Simulation summary

Calculations on NiBr2 (R-3m) with r2SCAN+U+rVV10 yield an elastic modulus c11 of 91.0 GPa, an elastic modulus c12 of 25.2 GPa, an elastic modulus c13 of 8.7 GPa, an elastic modulus c33 of 29.3 GPa, an elastic modulus c44 of 6.9 GPa and an elastic modulus c14 of -1.9 GPa.